DFT results

* MgGaAlO4 in C2/m, #12, neutral oxygen vacancy defect (next to 1 Al, 1 Ga and 2 Mg), pure-element reservoirs, 42-atom supercell: PBEsol E_form 5.6 eV